{"compound": "Ba4In3Ga3Si2", "space_group": "Imm2", "method": "hybrid DFT (HSE06)", "E_f [eV per atom]": -0.46}
{"compound": "Ag₈CuNi", "space_group": "Cmmm, orthorhombic", "method": "EAM (force field)", "bulk modulus [GPa]": 111}
{"compound": "AlPd₈", "space_group": "I4/mmm, tetragonal", "method": "PET-MAD-S 1.6 (machine-learned potential)", "mean atomic volume [Å^3/atom]": 14.7}
{"compound": "hexagonal OZr", "system": "ε_[1-100] = -0.8%, uniaxial", "method": "DFT (r2SCAN)", "remark": "without LO-TO splitting", "maximum zone-center phonon frequency (no LO-TO splitting) [cm⁻¹]": 535}
{"compound": "AuCl₂IKRb₃", "space_group": "Pm, monoclinic", "method": "PBEsol+D3(BJ)", "E_f [eV per atom]": -1.49}
{"compound": "ordered Sn₀.₄₃₇₅Ge₀.₃₇₅Si₀.₁₈₇₅", "space_group": "Pm, monoclinic", "method": "DFT (r2SCAN)", "E_f [eV per atom]": 0.10}
{"compound": "Zn4SeS2Te", "space_group": "I-4", "method": "hybrid DFT (HSE06)", "calculated bandgap [eV]": 2.56}
{"compound": "Li₂O₃Pt", "space_group": "C2/m, monoclinic", "system": "ε_[100] = +0.75%, uniaxial", "method": "DFT (r2SCAN)", "static dielectric constant ε0": 18.6}
{"compound": "Cd₃Mg₃S₄Te₂", "space_group": "P3m1, trigonal", "system": "in the Mg₃Zn₃S₄Te₂ lattice", "method": "DFT (r2SCAN)", "mean NN distance [Å]": 2.447, "average nearest-neighbor distance at the 4-coordinate Cd site [Å]": 2.493}
{"compound": "NNb₂Ta", "space_group": "Cmmm, orthorhombic", "system": "in the TaCr₂N lattice", "method": "MS1", "density of states within about 0.2 eV of the Fermi energy [states/eV per atom]": 0.513, "average Fermi velocity [10⁵ m/s]": 5.115}
{"compound": "AgBi3O6", "space_group": "P2/m", "method": "DFT-PBEsol", "calculated bandgap [eV]": 0.69}
{"compound": "BaRh₂Sn₂", "space_group": "I4/mmm, tetragonal", "method": "hybrid DFT (HSE06)", "lowest zone-center optical phonon frequency (negative if imaginary) [cm⁻¹]": 89.25}
{"compound": "Al₂Ca₃GaO₁₄Si₂Ta", "space_group": "C2, monoclinic", "method": "DFT (LDA)", "electron band mass [m_0]": 0.97}
{"compound": "Ir₂Lu", "space_group": "Fd-3m, cubic", "method": "hybrid DFT (HSE06)", "calculated bandgap [eV]": 0.00, "experimental value": "band gap = 0 eV (C15, a metal, no gap)"}
{"compound": "ScTaAg", "space_group": "P4/nmm", "method": "HISS", "density of states within about 0.2 eV of the Fermi energy [states/eV per atom]": 0.405}
{"compound": "SnGe", "space_group": "P63mc", "system": "+0.5% uniaxial strain along [0001]", "method": "mBEEF", "density of states within about 0.2 eV of the Fermi energy [states/eV per atom]": 0.023}
{"compound": "CuMoNiTi₃", "space_group": "I4/mmm, tetragonal", "system": "biaxially strained by -1% in the (110) plane", "method": "DFT (r2SCAN)", "unit-cell parameter a [Å]": 4.432, "c [Å]": 17.55, "theoretical density [g/cm3]": 6.972, "mean NN distance [Å]": 2.627, "shortest Cu–neighbor distance in the first coordination shell [Å]": 2.624, "longest Cu bond length in the first coordination shell [Å]": 3.169}
{"compound": "BrClIY", "space_group": "C2, monoclinic", "method": "rVV10", "E_f [eV per atom]": -2.15}
{"compound": "K2NaInBr4", "space_group": "P2/m", "method": "DFT-PBEsol", "bulk modulus [GPa]": 18}
{"compound": "Cd₄STe₅Zn₂", "space_group": "P3m1, trigonal", "method": "hybrid DFT (HSE06)", "E_f [eV per atom]": -0.56}
{"compound": "Bi₂O₃", "space_group": "Fdd2, orthorhombic", "method": "DFT (r2SCAN)", "remark": "doubtful: it relaxed to a cell whose proportions differ from the given one's by over 8%", "calculated direct gap Eg,dir [eV]": 2.941, "experimental value": "Bi2O3 (β, tetragonal, P-421c): band gap = 2.58 eV"}
{"compound": "Cl₆NaRb₂Tl", "space_group": "R-3, rhombohedral", "method": "r2SCAN+rVV10", "E_f [eV per atom]": -1.78}
{"compound": "O₄WY", "space_group": "Cmmm, orthorhombic", "system": "in the ScWO₄ lattice", "method": "DFT (r2SCAN)", "density of states within about 0.2 eV of the Fermi energy [states/eV per atom]": 0.241}
{"compound": "ordered Ta₀.₅Nb₀.₅W", "space_group": "F-43m, cubic", "method": "vdW-DF", "mean atomic volume [Å^3/atom]": 17.4}
{"compound": "MgSeTe₂Zn₂", "space_group": "P3m1, trigonal", "system": "ε_[0001] = +3.6%, uniaxial", "method": "DFT (r2SCAN)", "mean atomic volume [Å^3/atom]": 28.6}
{"compound": "fluorite-type Cl₂Sr", "space_group": "Fm-3m, cubic", "system": "ε_[110] = -1.6%, uniaxial", "method": "rVV10", "lowest zone-center optical phonon frequency (negative if imaginary) [cm⁻¹]": 139.7}
{"compound": "CaCoH₆Li", "space_group": "F-43m, cubic", "system": "biaxially strained by -1% in the (110) plane", "method": "DFT-PBEsol", "strain energy Es [meV/atom]": 0.529, "direction-averaged in-plane stress σip (positive for tension) [GPa]": -1.034}
{"compound": "Cl₂CsIn", "space_group": "C2/c, monoclinic", "method": "PET-OMat-S (machine-learned potential)", "remark": "doubtful: it relaxed to a cell whose proportions differ from the given one's by over 8%", "VRH shear modulus G [GPa]": 3.21, "Hill Young's modulus EH [GPa]": 8.48, "Poisson's ratio (Voigt–Reuss–Hill average)": 0.320, "longitudinal sound velocity vl (polycrystalline) [km s⁻¹]": 1.933, "polycrystalline transverse sound velocity [km s⁻¹]": 0.994, "Debye temperature ΘD from the average sound velocity [K]": 96.37}
{"compound": "Al₂S₃", "space_group": "Pbcn, orthorhombic", "method": "hybrid DFT (HSE06)", "mean atomic volume [Å^3/atom]": 16.7}
{"compound": "Bi₂Sr₂Zn", "space_group": "Cmc2₁, orthorhombic", "method": "DFT (r2SCAN)", "mean atomic volume [Å^3/atom]": 34.1}
{"compound": "Ga2Al3Sb5", "space_group": "Imm2", "method": "DFT (r2SCAN)", "mean atomic volume [Å^3/atom]": 29.3}
{"compound": "Ga2AlAsSb2", "space_group": "Imm2", "method": "DFT (r2SCAN)", "mean atomic volume [Å^3/atom]": 26.8}